DFT results

When SrAgZn2Ga (space group Imm2, orthorhombic) is calculated with PET-OMAD-S (machine-learned potential), the G_Hill is 20.20 GPa, the Hill Young's modulus E_H is 54.23 GPa, the Poisson's ratio from the Hill-averaged bulk and shear moduli is 0.343, the isotropic aggregate V_P is 3.613 km s⁻¹, the speed of sound (shear waves, polycrystal) is 1.768 km s⁻¹ and the Θ_D (elastic) is 216.6 K. When YSc2S3 (space group P-3m1) is calculated with PET-OMat-S (machine-learned potential), the G_Hill is 38.04 GPa, the Hill Young's modulus E_H is 100.8 GPa, the elastic modulus C11 is 144.6 GPa, the elastic modulus C12 is 59.02 GPa, the elastic modulus C13 is 83.96 GPa and the elastic modulus C33 is 121.1 GPa. We ran PET-OMAD-S (machine-learned potential) on InAl4N2As3 (space group I-4m2, tetragonal) and found that its G_Hill is 40.03 GPa, its Hill Young's modulus E_H is 105.4 GPa, its elastic modulus C11 is 157.5 GPa, its elastic modulus C12 is 59.17 GPa, its elastic modulus C13 is 78.84 GPa and its elastic modulus C33 is 114.1 GPa. When MgCdZn4O6 (space group P3m1) is calculated with PET-OMAD-S (machine-learned potential), the G_Hill is 33.91 GPa, the Hill Young's modulus E_H is 93.55 GPa, the elastic modulus C11 is 175.9 GPa, the elastic modulus C12 is 108.0 GPa, the elastic modulus C13 is 99.39 GPa and the elastic modulus C33 is 201.0 GPa. When NbRuBi (space group F-43m, cubic) is calculated with PET-OMat-S+D3(BJ) (machine-learned potential), the G_Hill is 47.51 GPa, the Hill Young's modulus E_H is 129.6 GPa, the elastic modulus C11 is 237.5 GPa, the elastic modulus C12 is 119.9 GPa, the elastic modulus C44 is 41.19 GPa and the Poisson's ratio from the Hill-averaged bulk and shear moduli is 0.364. We ran DFT-HSE06 on Nb2Fe3Co (space group R-3m, rhombohedral) (remark: doubtful) and found that its G_Hill is 66.03 GPa, its Hill Young's modulus E_H is 173.2 GPa, its elastic modulus C11 is 194.9 GPa, its elastic modulus C12 is 105.5 GPa, its elastic modulus C13 is 130.4 GPa and its elastic modulus C33 is 299.9 GPa. When Zn2InPN4 (space group Pmn21, orthorhombic) is calculated with PET-OMat-S (machine-learned potential), the G_Hill is 82.25 GPa, the Hill Young's modulus E_H is 209.4 GPa, the Poisson's ratio from the Hill-averaged bulk and shear moduli is 0.273, the isotropic aggregate V_P is 6.730 km s⁻¹, the speed of sound (shear waves, polycrystal) is 3.762 km s⁻¹ and the Θ_D (elastic) is 546.5 K. We ran SevenNet-0 (machine-learned potential) on zinc zirconate (space group Pnma, orthorhombic) and found that its G_Hill is 69.45 GPa, its Hill Young's modulus E_H is 182.9 GPa, its Poisson's ratio from the Hill-averaged bulk and shear moduli is 0.317, its isotropic aggregate V_P is 6.724 km s⁻¹, its speed of sound (shear waves, polycrystal) is 3.484 km s⁻¹ and its Θ_D (elastic) is 508.9 K. When Zr2GaN (space group P63/mmc, hexagonal) is calculated with PET-OMAD-S (machine-learned potential), the G_Hill is 81.30 GPa, the Hill Young's modulus E_H is 204.2 GPa, the elastic modulus C11 is 239.7 GPa, the elastic modulus C12 is 82.97 GPa, the elastic modulus C13 is 97.10 GPa and the elastic modulus C33 is 220.8 GPa. When Ca2ZnO3 (space group Pnma, orthorhombic) is calculated with DFT-PBEsol, the G_Hill is 60.12 GPa, the Hill Young's modulus E_H is 153.2 GPa, the Poisson's ratio from the Hill-averaged bulk and shear moduli is 0.274, the isotropic aggregate V_P is 6.674 km s⁻¹ and the speed of sound (shear waves, polycrystal) is 3.722 km s⁻¹. When TiZrGe (space group Pmm2, orthorhombic) is calculated with SevenNet-0 (machine-learned potential), the G_Hill is 37.21 GPa, the Hill Young's modulus E_H is 100.9 GPa, the Poisson's ratio from the Hill-averaged bulk and shear moduli is 0.356, the isotropic aggregate V_P is 5.139 km s⁻¹, the speed of sound (shear waves, polycrystal) is 2.427 km s⁻¹ and the Θ_D (elastic) is 307.1 K. We ran PET-OMat-S (machine-learned potential) on Ca2CoO3 (space group P-3m1) and found that its G_Hill is 60.42 GPa, its Hill Young's modulus E_H is 155.1 GPa, its elastic modulus C11 is 201.8 GPa, its elastic modulus C12 is 97.15 GPa, its elastic modulus C13 is 66.30 GPa and its elastic modulus C33 is 211.6 GPa. We ran PET-MAD-S 1.6 (machine-learned potential) on Li3Tl2Br5 (space group C2/m) and found that its G_Hill is 8.77 GPa, its Hill Young's modulus E_H is 22.78 GPa, its highest zone-center phonon frequency of the computed cell is 343.4 cm⁻¹, its Poisson's ratio from the Hill-averaged bulk and shear moduli is 0.299, its isotropic aggregate V_P is 2.490 km s⁻¹ and its speed of sound (shear waves, polycrystal) is 1.333 km s⁻¹. When HfZr2Al (space group I4/mmm, tetragonal) is calculated with PET-MAD-S 1.6 (machine-learned potential), the G_Hill is 38.40 GPa, the Hill Young's modulus E_H is 101.4 GPa, the elastic modulus C11 is 122.7 GPa, the elastic modulus C12 is 93.66 GPa, the elastic modulus C13 is 65.53 GPa and the elastic modulus C33 is 148.3 GPa. We ran GFN1-xTB (tight binding) on Ga4AlP3As2 (space group R3m, rhombohedral) and found that its G_Hill is 35.05 GPa, its Hill Young's modulus E_H is 89.07 GPa, its elastic modulus C11 is 118.5 GPa, its elastic modulus C12 is 42.28 GPa, its elastic modulus C13 is 34.17 GPa and its elastic modulus C33 is 124.0 GPa. When LuWO4 (space group Cmmm, orthorhombic) is calculated with DFT-r2SCAN, the G_Hill is 83.02 GPa, the Hill Young's modulus E_H is 219.7 GPa, the Poisson's ratio from the Hill-averaged bulk and shear moduli is 0.323, the isotropic aggregate V_P is 5.830 km s⁻¹, the speed of sound (shear waves, polycrystal) is 2.982 km s⁻¹ and the Θ_D (elastic) is 428.2 K. We ran PET-MAD-S 1.6 (machine-learned potential) on Ir2PtCu2Al3 (space group Cmm2) and found that its G_Hill is 62.91 GPa, its Hill Young's modulus E_H is 169.9 GPa, its Poisson's ratio from the Hill-averaged bulk and shear moduli is 0.350, its isotropic aggregate V_P is 4.772 km s⁻¹, its speed of sound (shear waves, polycrystal) is 2.289 km s⁻¹ and its Θ_D (elastic) is 320.9 K. We ran EAM (force field) on TiMo2 (space group Cmmm, orthorhombic) and found that its G_Hill is 96.41 GPa, its Hill Young's modulus E_H is 249.3 GPa, its Poisson's ratio from the Hill-averaged bulk and shear moduli is 0.293, its isotropic aggregate V_P is 6.323 km s⁻¹, its speed of sound (shear waves, polycrystal) is 3.421 km s⁻¹ and its Θ_D (elastic) is 450.1 K. When Hf2ZrTiS8 (space group Pm, monoclinic) is calculated with PET-OMAD-S+D3(BJ) (machine-learned potential), the G_Hill is 26.39 GPa, the Hill Young's modulus E_H is 66.73 GPa, the highest zone-center phonon frequency of the computed cell is 353.2 cm⁻¹ and the Poisson's ratio from the Hill-averaged bulk and shear moduli is 0.264. When BaPb3O4 (space group I4mm) is calculated with MACE-MPA-0 (machine-learned potential) (remark: doubtful: the cell is unstable against strain in DFT), the G_Hill is 8.28 GPa, the Hill Young's modulus E_H is 22.69 GPa, the elastic modulus C11 is 95.62 GPa, the elastic modulus C12 is 5.04 GPa, the elastic modulus C13 is 15.15 GPa and the elastic modulus C33 is 30.42 GPa. We ran PET-MAD-S 1.6 (machine-learned potential) on strontium zinc oxysulfide (space group P63mc, hexagonal) and found that its G_Hill is 32.89 GPa, its Hill Young's modulus E_H is 85.04 GPa, its elastic modulus C11 is 116.3 GPa, its elastic modulus C12 is 50.34 GPa, its elastic modulus C13 is 48.00 GPa and its elastic modulus C33 is 94.37 GPa. We ran MACE-MPA-0 (machine-learned potential) on LiBa2NbO6 (space group Fm-3m) and found that its G_Hill is 28.14 GPa, its Hill Young's modulus E_H is 75.37 GPa, its elastic modulus C11 is 106.3 GPa, its elastic modulus C12 is 64.20 GPa, its elastic modulus C44 is 34.18 GPa and its Poisson's ratio from the Hill-averaged bulk and shear moduli is 0.339. We ran MACE-MPA-0 (machine-learned potential) on B4NP3 (space group P3m1, trigonal) and found that its G_Hill is 94.75 GPa, its Hill Young's modulus E_H is 238.9 GPa, its elastic modulus C11 is 297.7 GPa, its elastic modulus C12 is 112.8 GPa, its elastic modulus C13 is 71.43 GPa and its elastic modulus C33 is 394.2 GPa. We ran PET-OMat-S (machine-learned potential) on TiAgAl (space group P63/mmc, hexagonal) and found that its G_Hill is 54.33 GPa, its Hill Young's modulus E_H is 139.3 GPa, its elastic modulus C11 is 208.0 GPa, its elastic modulus C12 is 77.46 GPa, its elastic modulus C13 is 61.99 GPa and its elastic modulus C33 is 153.7 GPa.